We ran r2SCAN on Ca2MgGaN3 (Cm, #8) and found that its density is 3.62 g/cm³ and its cohesive energy Ec is 4.23 eV/atom.
We ran HSE06 on CsBaAs (F-43m) and found that its theoretical energy gap is 1.33 eV.
When In4Sn (P-421c, #114) is calculated with r2SCAN+rVV10, the theoretical energy gap is 0.00 eV.
When Pd2As (C2/c, #15) is calculated with PBEsol, the net spin moment is 0.00 μB/atom.
When SrAuSn3 (I4mm) is calculated with r2SCAN, from the optical spectrum, the intraband plasma energy ħω_p is 4.80 eV.
We ran r2SCAN on Ta3PTe3 (P63/m, #176) and found that its net spin moment is 0.00 μB/atom.
We ran the learned potential PET-MAD, at its own relaxed structure and not DFT's on YB2C (R-3m, #166) and found that its volume after relaxation with a machine learning potential is 11.37 Å³ per atom, its ML-potential energy of formation for structures optimised with the same potential is -0.604 eV/atom and its ML-potential decomposition energy (negative if stable, all structures relaxed with the same potential) is 32 meV per atom.
We ran HSE06 on CaSiF6 (R3, #146) and found that its theoretical energy gap is 10.33 eV.